DFT results

La4Mg3Ir2 (space group P2/m) by r2SCAN meta-GGA => total DOS at the Fermi energy calculated with SOC 0.65 per eV per atom, E_coh with spin-orbit coupling 4.16 eV per atom
InBa2TeSe5 (space group Cmc21, No. 36) by r²SCAN+rVV10 => total DOS at the Fermi energy calculated with SOC 0.07 per eV per atom
Zr4MgTe8 (space group C2/m, No. 12) by r²SCAN+rVV10 => total DOS at the Fermi energy calculated with SOC 0.41 per eV per atom
Ir4Ti3Sc (space group P4/mmm, No. 123) by r2SCAN meta-GGA => total DOS at the Fermi energy calculated with SOC 0.86 per eV per atom, E_coh with spin-orbit coupling 6.38 eV per atom
AlAu3 (space group C2/m, No. 12) by r2SCAN meta-GGA => total DOS at the Fermi energy calculated with SOC 0.25 per eV per atom
CaGa2Sn (space group P4/mmm) by r2SCAN meta-GGA => total DOS at the Fermi energy calculated with SOC 0.52 per eV per atom
Rb2Pb2PaS6 (space group C2/m) by r²SCAN+rVV10 => total DOS at the Fermi energy calculated with SOC 0.48 per eV per atom
Ir5NiS8 (space group F-43m, No. 216) by r2SCAN meta-GGA => total DOS at the Fermi energy calculated with SOC 0.51 per eV per atom, E_coh with spin-orbit coupling 4.69 eV per atom
Au3Y2Ge (space group Pmm2, No. 25) by r2SCAN meta-GGA => total DOS at the Fermi energy calculated with SOC 0.39 per eV per atom
Fe3SnV2(PO4)6 (space group P1) by r²SCAN+U => total DOS at the Fermi energy calculated with SOC 0.25 per eV per atom
Y2Pt4Zn5 (space group Fmmm) by r2SCAN meta-GGA => total DOS at the Fermi energy calculated with SOC 0.30 per eV per atom, E_coh with spin-orbit coupling 4.06 eV per atom
VRb2I5Br (space group Fmm2, No. 42) by r²SCAN+U+rVV10 => total DOS at the Fermi energy calculated with SOC 0.62 per eV per atom
SnY5Te5 (space group C2/m, No. 12) by r²SCAN+rVV10 => total DOS at the Fermi energy calculated with SOC 0.22 per eV per atom
SnInZr4N2 (space group P-6m2, No. 187) by r2SCAN meta-GGA => total DOS at the Fermi energy calculated with SOC 0.43 per eV per atom
BiPdSb (space group Pmn21, No. 31) by r²SCAN+rVV10 => total DOS at the Fermi energy calculated with SOC 0.45 per eV per atom
PuRb2O5 (space group P4/mmm, No. 123) by r2SCAN meta-GGA => total DOS at the Fermi energy calculated with SOC 0.40 per eV per atom
ZnPtY2 (space group Fm-3m, No. 225) by r2SCAN meta-GGA => total DOS at the Fermi energy calculated with SOC 0.41 per eV per atom, E_coh with spin-orbit coupling 4.53 eV per atom
AuPd2Sr4 (space group Cm, No. 8) by r2SCAN meta-GGA => total DOS at the Fermi energy calculated with SOC 0.38 per eV per atom
Ir2NiV3 (space group Cmmm, No. 65) by r2SCAN meta-GGA => total DOS at the Fermi energy calculated with SOC 0.85 per eV per atom, E_coh with spin-orbit coupling 5.67 eV per atom
SnNiNb2 (space group P4/mmm, No. 123) by r2SCAN meta-GGA => total DOS at the Fermi energy calculated with SOC 0.85 per eV per atom
CrTeSe (space group P21/m) by r²SCAN+rVV10 => total DOS at the Fermi energy calculated with SOC 0.42 per eV per atom
HfTiCN (space group R3m) by r2SCAN meta-GGA => total DOS at the Fermi energy calculated with SOC 0.30 per eV per atom, E_coh with spin-orbit coupling 7.26 eV per atom
In3Au2PtY2Gd (space group Amm2, No. 38) by r2SCAN meta-GGA => total DOS at the Fermi energy calculated with SOC 0.42 per eV per atom
Ga2RuHf (space group P21/m, No. 11) by r2SCAN meta-GGA => total DOS at the Fermi energy calculated with SOC 0.48 per eV per atom